DFT results

Calculations on Li2S2 (lithium disulfide) (space group No. 136) with r²SCAN shifted to the HSE06 gap yield an onset of direct absorption at 1 per μm of 3.45 eV, a computed onset above band gap of 0.61 eV, an onset of direct absorption at 10 per μm of 4.26 eV, a direct absorption at 589 nm of 0.00 per μm and an efficiency of an ideal solar cell 0.5 μm thick by direct absorption of 1.2 %. With DFT (r2SCAN), we obtain for BiScO3 (bismuth scandate) (space group No. 14) a formation energy of -2.5 eV/atom. With DFT (r2SCAN), we obtain for La3Zn3Ga2 (space group Cmcm) a nearest neighbours (Zn–Ga) of 2.61 Å and a nearest neighbours (La–Zn) of 3.11 Å. With DFT (r2SCAN), we obtain for CaBeO2 (space group P3121) a volume of 10 Å³/atom. Calculations on Y4AsS3 (space group No. 221) with DFT (r2SCAN) yield a permittivity at 633 nm (ε1) of -3.3 and a permittivity at 633 nm (ε2) of 1.5. With DFT (r2SCAN), we obtain for Pd6YSi4 (space group No. 187) (remark: metallic, and in good metals electrons carry most of the heat) a bulk over shear modulus of 3.03, a longitudinal sound speed of 5.47 km/s, a transverse sound speed of 2.62 km/s, a mean sound speed of 2.94 km/s, a Debye temperature of 353 K and a minimum lattice thermal conductivity of 0.97 W/(m K). Calculations on Sr2PdIn2Sn4 (space group I4/mmm) with DFT (r2SCAN) yield a formation energy of -0.5 eV/atom. Calculations on MgAg2AsSe4 (space group No. 82) with r²SCAN+rVV10 yield a states at the Fermi level of 0.55 per eV per atom. Calculations on TiCr3Ga2C2 (space group P3m1) with DFT (r2SCAN) yield a nearest neighbours (Cr–C) of 1.99 Å, a nearest neighbours (Ti–C) of 2.11 Å and a nearest neighbours (Cr–Ga) of 2.69 Å. With r²SCAN+rVV10, we obtain for Al2EuSe2S2 (space group No. 66) a quadrupole coupling size (S) of 7.79 MHz and a highest NQR line (S) of 4.23 MHz. Calculations on Al3Pd2Rh (space group No. 123) with DFT (r2SCAN) yield a reflectance (450 nm) of 26 %, a reflectance (550 nm) of 47 %, a reflectance (633 nm) of 62 % and a reflectance (650 nm) of 64 %. Calculations on V2ScAgO7 (space group No. 5) with GW (G0W0@r²SCAN) yield a computed band gap of 3.7 eV. Calculations on Ni7Fe5 (space group No. 12) with DFT (r2SCAN) yield a nearest neighbours (Fe–Ni) of 2.44 Å. With DFT (r2SCAN), we obtain for MgSr2SbO6 (space group No. 148) a reflectance (450 nm) of 5 %, a reflectance (550 nm) of 3 %, a reflectance (633 nm) of 1 % and a reflectance (650 nm) of 1 %. Calculations on La2NiIr4Sb3 (space group P-4m2) with DFT (r2SCAN) yield a magnetic moment of 0.0 μB/atom. Calculations on ZnPt3Hf2 (space group No. 99) with DFT (r2SCAN) yield an absorption of a small sphere in water (400 to 700 nm) of 9.2 μm²/μm³ and an absorption of a small sphere in water (700 to 1350 nm) of 6.3 μm²/μm³.